crystal & system & method & remark & in-plane transverse strain [%] \\
\hline
Mo$_2$S$_3$Se & 2D sheet, +1.5% uniaxial strain along a shortest lattice vector & r²SCAN & - & -0.386 \\
CoNiO$_4$ & 2D sheet, +2% uniaxial strain along a shortest lattice vector & GGA-PBEsol & - & -0.540 \\
Bi2Sb2SeTe5 & sheet, +1.5% uniaxial strain along a shortest lattice vector & GGA-PBEsol & - & -0.394 \\
SnPtS$_3$Se & 2D sheet, +6% uniaxial strain along a shortest lattice vector & GGA-PBE & - & -1.126 \\
W3S5Se & sheet, +2.25% uniaxial strain along a shortest lattice vector & r²SCAN & - & -0.522 \\
CuI & 2D sheet, -3% uniaxial strain in its plane, at right angles to a shortest lattice vector & GGA-PBE & doubtful & -0.025 \\
AlSe & 2D sheet, +1.5% uniaxial strain along a shortest lattice vector & r²SCAN & - & -0.120 \\
TiSn$_2$Se$_6$ & 2D sheet, +1.5% uniaxial strain along a shortest lattice vector & GGA-PBE & - & -0.967 \\